Computed values

scalar-relativistic PBE0 run on an isolated pair of neutral Zn and Nb atoms, lowest electronic state found, classical scattering by the repulsive part of the potential, by centre-of-mass energy (remark: not checked against measurements) finished: diffusion cross-section Q⁽¹⁾ at E = 100 eV = 4.11 Å², diffusion cross-section Q⁽¹⁾ at E = 300 eV = 2.53 Å², diffusion cross-section Q⁽¹⁾ at E = 1000 eV = 1.40 Å², diffusion cross-section Q⁽¹⁾ at E = 3000 eV = 0.754 Å²